formula; symmetry; system; method; remark; E_vac − EF [eV]
(11-20)-oriented hexagonal Au1 Hf4 N2 Sn1 surface; P-6m2, no. 187; 8.1 Å film; HSE; -; 3.6
Fe2Al3; I4/mmm; (001) surface, 21.4 Å film; DFT-LDA; -; 3.4
Al5 Cu1 Y3; -; slab cut parallel to the (10-10) plane, about 12 Å thick (on the ordered crystal's own axes); GGA-PBEsol; -; 3.4
(010)-oriented monoclinic In5 Se1 surface; Cm, no. 8; 3.8 Å film; GGA-PBEsol; doubtful: the cells may differ in a second way, such as a distortion that only some of them made, so their differences needn't come from the stated change; 4.2